the gas-phase abstraction Nb((CH3)3CN)(N(CH3)2)3 + CH3 → Nb((CH3)3CN)(CH3NCH2)(N(CH3)2)2 + CH4 was studied in ωB97M-V//ωB97X-D3(BJ) (remark: this method missed its lab check on activation energies), where its activation enthalpy at 298 K (from separated reactants, doublet path) equals 33.2 kJ/mol.

Within PBE0-D3(BJ)//ωB97X-D3(BJ), the gas-phase protolysis Rh(CH3O)2Cl + CH3OH → Rh(CH3O)3 + HCl (remark: the same calculation in ωB97M-V missed its lab check on activation energies; the saddle lies below the separated products) is found to have an activation enthalpy at 298 K (from separated reactants, singlet path) of 47.7 kJ/mol.

the gas-phase reaction WBr₃I₂ + HI → WBr₂I₃ + HBr was studied in PW6B95-D3(BJ)//ωB97X-D3(BJ) (remark: the same calculation in ωB97M-V missed its lab check on activation energies; strong spin-orbit coupling is left out), where its activation enthalpy at 298 K (from separated reactants, doublet path) equals 6.7 kJ/mol.

Within r2SCAN-D4//ωB97X-D3(BJ), the gas-phase reaction HfI₄ + PH₃ → Hf(PH₂)I₃ + HI (remark: the same calculation in ωB97M-V missed its lab check on activation energies) is found to have an activation enthalpy at 298 K (from separated reactants, singlet path) of 127.6 kJ/mol.

Within PW6B95-D3(BJ)//ωB97X-D3(BJ), the gas-phase reaction SiH₃N(CH₃)₂ + H₂O₂ → SiH₃OOH + HN(CH₃)₂ (remark: the same calculation in ωB97M-V missed its lab check on activation energies) is found to have an activation enthalpy at 298 K (from separated reactants, singlet path) of 44.4 kJ/mol.

the gas-phase protolysis SiHCl2F + HF → SiHClF2 + HCl was studied in ωB97M-V//ωB97X-D3(BJ) (remark: this method missed its lab check on activation energies), where its activation enthalpy at 298 K (from separated reactants, singlet path) equals 97.2 kJ/mol.

the gas-phase protolysis Mo(OH)3Cl2 + H2O → Mo(OH)4Cl + HCl was studied in CCSD(T)//ωB97X-D3(BJ) (remark: the same calculation in ωB97M-V missed its lab check on activation energies; its basis overbinds saddles with such heavy atoms, so the barrier is probably too low), where its activation enthalpy at 298 K (from separated reactants, doublet path) equals 18.4 kJ/mol.

Within ωB97M-V//ωB97X-D3(BJ), the gas-phase protolysis Sc(Me-amd)Cp2 + N2H4 → Sc(Me-amd)(NH2NH)Cp + CpH (Me-amd: N,N'-dimethylacetamidinate) (remark: this method missed its lab check on activation energies) is found to have an activation enthalpy at 298 K (from separated reactants, singlet path) of 92.1 kJ/mol.

Within ωB97M-V//ωB97X-D3(BJ), the gas-phase reaction BCl₃ + CH₃SH → BCl₂SCH₃ + HCl (remark: this method missed its lab check on activation energies) is found to have an activation enthalpy at 298 K (from separated reactants, singlet path) of 66.4 kJ/mol.

the protonolysis reaction RhF₆ + CH₃CH(CH₃)OH → Rh(CH₃CH(CH₃)O)F₅ + HF in the gas phase was studied in ωB97M-V//ωB97X-D3(BJ) (remark: this method missed its lab check on activation energies), where its activation enthalpy at 298 K (from separated reactants, quartet path) equals -64.7 kJ/mol.

the gas-phase protolysis NbI5 + CH3CH(CH3)OH → Nb(CH3CH(CH3)O)I4 + HI was studied in ωB97M-V//ωB97X-D3(BJ) (remark: this method missed its lab check on activation energies), where its activation enthalpy at 298 K (from separated reactants, singlet path) equals -6.6 kJ/mol.

Within ωB97M-V//ωB97X-D3(BJ), the gas-phase oxidative addition Rh(EtCp) + HI → RhH(EtCp)I (remark: this method missed its lab check on activation energies) is found to have an activation enthalpy at 298 K (from separated reactants, triplet path) of -62.9 kJ/mol.

Within ωB97M-V//ωB97X-D3(BJ), the gas-phase reaction Rh[MeC(NMe)2](CO)₂ + NH₂ → Rh(CH₃NC(CH₃)NCH₂)(CO)₂ + NH₃ (Me-amd: N,N'-dimethylacetamidinate) (remark: this method missed its lab check on activation energies) is found to have an activation enthalpy at 298 K (from separated reactants, doublet path) of -13.4 kJ/mol.

the gas-phase oxidative addition Rh(hfac)(CO)2 + N2H4 → Rh(hfac)(NH2)2(CO)2 (hfac: hexafluoroacetylacetonate) was studied in PBE0-D3(BJ)//ωB97X-D3(BJ) (remark: the same calculation in ωB97M-V missed its lab check on activation energies; spin-contaminated), where its activation enthalpy at 298 K (from separated reactants, singlet path) equals 188.9 kJ/mol.

the gas-phase abstraction TaH3Cp2 + NH2 → TaH2Cp2 + NH3 was studied in PW6B95-D3(BJ)//ωB97X-D3(BJ) (remark: the same calculation in ωB97M-V missed its lab check on activation energies; strong spin-orbit coupling is left out), where its activation enthalpy at 298 K (from separated reactants, doublet path) equals -14.8 kJ/mol.

Within ωB97M-V//ωB97X-D3(BJ), the gas-phase insertion TiBr4 + GeH2 → Ti(GeH2Br)Br3 (remark: this method missed its lab check on activation energies) is found to have an activation enthalpy at 298 K (from separated reactants, singlet path) of -25.0 kJ/mol.

Within CCSD(T)//ωB97X-D3(BJ), the gas-phase protolysis TiBr4 + PH3 → Ti(PH2)Br3 + HBr (remark: the same calculation in ωB97M-V missed its lab check on activation energies; its basis overbinds saddles with such heavy atoms, so the barrier is probably too low) is found to have an activation enthalpy at 298 K (from separated reactants, singlet path) of 152.4 kJ/mol.

the gas-phase ligand exchange Ru(Me-amd)2(CO)2 + SiH(CH3)3 → RuH(Me-amd)(CO)2 + Si(CH3)3(N(C(CH3)(NCH3))(CH3)) (Me-amd: N,N'-dimethylacetamidinate) was studied in ωB97M-V//ωB97X-D3(BJ) (remark: not checked against measurements; part of the path wasn't followed, so the barrier may be higher), where its activation enthalpy at 298 K (from separated reactants, singlet path) equals 73.8 kJ/mol.

Within PW6B95-D3(BJ)//ωB97X-D3(BJ), the gas-phase oxygen transfer Ir(hfac)(CO) + N2O → IrO(hfac)(CO) + N2 (hfac: hexafluoroacetylacetonate) (remark: the same calculation in ωB97M-V missed its lab check on activation energies; strong spin-orbit coupling is left out; a far lower saddle may exist) is found to have an activation enthalpy at 298 K (from separated reactants, singlet path) of -0.7 kJ/mol.

the gas-phase reaction TaCl₅ + PH₃ → Ta(PH₂)Cl₄ + HCl was studied in PW6B95-D3(BJ)//ωB97X-D3(BJ) (remark: the same calculation in ωB97M-V missed its lab check on activation energies), where its activation enthalpy at 298 K (from separated reactants, singlet path) equals 86.8 kJ/mol.

the gas-phase protolysis MoHCp(CO)3 + CH3OH → MoH(CH3O)(CO)3 + CpH was studied in r2SCAN-D4//ωB97X-D3(BJ) (ωB97X-V for some structures) (remark: the same calculation in ωB97M-V missed its lab check on activation energies; the saddle lies below the separated products), where its activation enthalpy at 298 K (from separated reactants, singlet path) equals 115.4 kJ/mol.

the gas-phase reaction TiCl₃F + HCl → TiCl₄ + HF was studied in CCSD(T)//ωB97X-D3(BJ) (remark: the same calculation in ωB97M-V missed its lab check on activation energies; its basis overbinds saddles with such heavy atoms, so the barrier is probably too low), where its activation enthalpy at 298 K (from separated reactants, singlet path) equals 55.4 kJ/mol.

Within CCSD(T)//ωB97X-D3(BJ), the ligand redistribution GaF₃(g) + GeH₄(g) → GaHF₂(g) + GeH₃F(g) (remark: not checked against measurements; its basis overbinds saddles with such heavy atoms, so the barrier is probably too low) is found to have an activation enthalpy at 298 K (from separated reactants, singlet path) of 30.0 kJ/mol.

the gas-phase reaction VCl₄ + CH₃OH → V(CH₃O)Cl₃ + HCl was studied in r2SCAN-D4//ωB97X-D3(BJ) (remark: the same calculation in ωB97M-V missed its lab check on activation energies), where its activation enthalpy at 298 K (from separated reactants, doublet path) equals 2.8 kJ/mol.

Within ωB97M-V//ωB97X-D3(BJ), the gas-phase abstraction channel Cu(iPr-amd) + O → Cu(CH₃CH(CH₃)NC(CH₂)NCH(CH₃)CH₃) + OH (iPr-amd: N,N'-diisopropylacetamidinate) (remark: this method missed its lab check on activation energies; the saddle lies below the separated products) is found to have an activation enthalpy at 298 K (from separated reactants, triplet path) of -107.5 kJ/mol.

the gas-phase protolysis W(NH2)F5 + NH3 → W(NH2)2F4 + HF was studied in r2SCAN-D4//ωB97X-D3(BJ) (ωB97X-V for some structures) (remark: the same calculation in ωB97M-V missed its lab check on activation energies), where its activation enthalpy at 298 K (from separated reactants, singlet path) equals 56.3 kJ/mol.

the gas-phase reaction NiCl2 + NH3 → NiCl(NH2) + HCl was studied in CCSD(T)//PBE0-D3(BJ) (remark: not checked against measurements; the saddle lies below the separated products; the program warned about an electronic state; a large T1 diagnostic; the barrier from the reactants' complex may be much higher), where its activation enthalpy at 298 K (one step, from separated reactants) equals 67.2 kJ/mol.

the gas-phase abstraction Ru(PhEt)(chd) + F → Ru(cyclo[C(CHCH3)CHCHCHCHCH])(chd) + HF (PhEt: ethylbenzene, chd: 1,3-cyclohexadiene) was studied in ωB97M-V//ωB97X-D3(BJ) (remark: this method missed its lab check on activation energies), where its activation enthalpy at 298 K (from separated reactants, doublet path) equals -173.2 kJ/mol.

the gas-phase oxidative addition Rh(acac) + HF → RhH(acac)F (acac: acetylacetonate) was studied in CCSD(T)//ωB97X-D3(BJ) (remark: the same calculation in ωB97M-V missed its lab check on activation energies; a ground state's spin is unsure; its basis overbinds saddles with such heavy atoms, so the barrier is probably too low), where its activation enthalpy at 298 K (from separated reactants, singlet path) equals -20.0 kJ/mol.

Within CCSD(T)//ωB97X-D3(BJ), the gas-phase reaction SiBr₄ + H₂O₂ → SiBr₃OOH + HBr (remark: the same calculation in ωB97M-V missed its lab check on activation energies; its basis overbinds saddles with such heavy atoms, so the barrier is probably too low) is found to have an activation enthalpy at 298 K (from separated reactants, singlet path) of 93.8 kJ/mol.

the gas-phase ligand exchange ZnCl2 + SiH2I2 → ZnClI + SiH2ClI was studied in CCSD(T)//ωB97X-D3(BJ) (remark: not checked against measurements; its basis overbinds saddles with such heavy atoms, so the barrier is probably too low), where its activation enthalpy at 298 K (from separated reactants, singlet path) equals 37.9 kJ/mol.

Within PW6B95-D3(BJ)//ωB97X-D3(BJ), the ligand redistribution In(CH₃)₃(g) + BBr₃(g) → In(CH₃)₂Br(g) + BBr₂CH₃(g) (remark: not checked against measurements) is found to have an activation enthalpy at 298 K (from separated reactants, singlet path) of 12.2 kJ/mol.